1. bare (111) face of Cu, one impact of a neutral 25 eV H atom, incident along the normal, on a line that passes 0.71 Å from Cu at the top and 1.90 Å from Cu at the top, slab at 0 K, at the moment of the greatest force on the projectile: r²SCAN+rVV10 on r²SCAN geometries (remark: not checked against measurements; one trajectory, not a mean; leaves out the loss to the electrons, which may be larger) relative potential energy (reference: substrate at rest, projectile far from the surface) 10.03 eV